crystal & space group & case & experimental value & functional & remark & result \\
\hline
Zn₄V₂O₉ & P2₁, #4 & antisite vanadium on the zinc sublattice, Wyckoff position 2a (0.28, 0.7, 0.39) & - & r2SCAN with HSE06 band edges & - & transition level above valence band (+3/+2) 1.89 eV; transition level below conduction band (+3/+2) 2.10 eV; transition level above valence band (+2/+1) 2.30 eV; transition level below conduction band (+2/+1) 1.69 eV; transition level above valence band (+1/0) 3.08 eV; transition level below conduction band (+1/0) 0.91 eV \\
Fe₄Ga & I4/m, #87 & (121) surface plane, Fe₄Ga-terminated, with Fe₄Ga beneath & - & DFT (r2SCAN) & - & moment within spheres of topmost atoms (Fe) 2.90 μB \\
Li₂Nd₂Si₃ & Cmcm, #63 & (001) surface plane, Li-terminated, with Si beneath & - & DFT (r2SCAN) & - & surface energy 1.05 J/m2 \\
DyBi₂O₄I & P4/mmm, #123 & tin at the bismuth position (SnBi) & - & r2SCAN with HSE06 band edges & - & unpaired electrons (charge +1) 0.00; unpaired electrons (charge 0) 1; unpaired electrons (charge -1) 0.00 \\
NbNiTe₂ & Pmna, #53 & - & - & r2SCAN+rVV10 & - & exfoliation energy 24.6 meV/Å²; exfoliation energy 77 meV/atom; layer states at Fermi level 0.69 per eV per atom; layer work function 4.57 eV; layer thickness between outermost nuclei 4.65 Å \\
Ba₂YCu₅S₆ & C2/m, #12 & (010) surface plane, Ba₂YCu₅S₆-terminated, with Ba₂YCu₅S₆ beneath, from the bulk band edges & - & DFT (r2SCAN) & - & ionization energy 4.00 eV \\
Ti₀.₅Lu₀.₅B₂ & P6/mmm, #191 & configurationally random alloy & - & DFT (r2SCAN) & - & volume 9.8 Å³/atom \\
Ba₄TiN₄ & P1̄, #2 & vacant nitrogen site (VN), Wyckoff 2i, at 0.08 0.64 0.14 in direct coordinates & - & hybrid DFT (HSE06) & further charges may be stable & transition level above valence band (+2/+1) 0.61 eV; transition level below conduction band (+2/+1) 1.06 eV; transition level above valence band (+1/0) 1.66 eV; transition level below conduction band (+1/0) 0.01 eV \\
periclase (magnesium monoxide) & - & sodium–vacancy defect pair (NaMg–VO) & - & hybrid DFT (HSE06) & - & binding energy (positive if they attract) (Fermi level at the valence band's top) 1.02 eV; binding energy (positive if they attract) (Fermi level at mid-gap) 0.73 eV; binding energy (positive if they attract) (Fermi level at the conduction band's bottom) 0.07 eV; binding energy (positive if they attract) (between neutral defects) 4.23 eV \\
neodymium gallium oxide & Pnma, #62 & neutral vacant gallium site (VGa), gallium chemical potential at its upper limit & - & DFT (r2SCAN) & - & unrelaxed formation energy 10.63 eV; change of net moment without 4f moments 1 μB \\
ThCr2Si2-type SmIr₂Si₂ & - & dilute solid solution of yttrium & - & DFT (r2SCAN) & it replaces Sm & heat of solution at saturation 0.01 eV; change of volume -1.5 Å³ per solute atom \\
Ga0.75Fe0.25As & F-43m & random alloy & - & DFT (r2SCAN) & - & mean sizes of spin moments in atomic spheres (Fe) 3.39 μB \\
sodium carbodiimide & C2/m, #12 & (201̄) surface plane, N-terminated, with Na beneath, from the bulk band edges & - & hybrid DFT (HSE06) & - & electron affinity 0.57 eV \\
palladium(II) iodate & Pbca, #61 & copper interstitial defect (Cuᵢ) & - & hybrid DFT (HSE06) & - & transition level above valence band (+2/+1) 0.40 eV; transition level below conduction band (+2/+1) 2.45 eV; transition level above valence band (+1/0) 2.11 eV; transition level below conduction band (+1/0) 0.74 eV \\
α-silver aluminium oxide & - & nitrogen at the oxygen position (NO) & - & r2SCAN with HSE06 band edges & - & unpaired electrons (charge 0) 1; unpaired electrons (charge -1) 0.00 \\
Sr2In3Bi3 & Pmmm & (112) surface, ending in In over Sr2InBi3 & - & r2SCAN+rVV10 & - & work function 3.54 eV \\
W & Pm-3n & (100) surface, ending in W over 3 W & W (Im-3m): work function 4.5 eV ((100) face) & DFT (r2SCAN) & - & work function 4.27 eV \\
Na₂CuF₄ & P2₁/c, #14 & (010) surface plane, F-terminated, with Na beneath & - & DFT (r2SCAN) & - & surface energy 0.56 J/m2 \\
monoclinic zirconium(IV) oxide & - & magnesium–silicon defect pair (MgZr–SiZr) & - & hybrid DFT (HSE06) & the host may rearrange around Mg_Zr–Si_Zr(0) & net spin moment (charge 0) 0 μB \\
4H-carborundum & - & chlorine–silicon defect pair (ClC–SiC) & - & hybrid DFT (HSE06) & shallow levels aren't counted & highest stable charge 3 e; lowest stable charge -1 e \\
InTaOBr2Cl2 & C2 & - & - & r2SCAN+rVV10 & - & volume 25.1 Å³/atom \\
La₄Sn₂O & I4/mmm, #139 & (103) surface plane, La-terminated, with La and Sn beneath and, on the other side, La-terminated, with Sn beneath & - & DFT (r2SCAN) & - & mean surface energy 0.86 J/m²; mean tensile surface stress averaged over directions 0.6 N/m \\
Sr₄RhTaO₈ & Cmmm, #65 & nitrogen at the oxygen position (NO), Wyck. 8o, x/a = 0.25, y/b = 0, z/c = 0.25 & - & DD-RSH-CAM & - & transition level above valence band (+1/0) 1.34 eV; transition level below conduction band (+1/0) 3.81 eV; transition level above valence band (0/-1) 1.68 eV; transition level below conduction band (0/-1) 3.48 eV \\
RbOH & Cmc21 & (110) surface, ending in H over O, from the bulk band edges & - & DFT (r2SCAN) & - & ionization energy 4.63 eV \\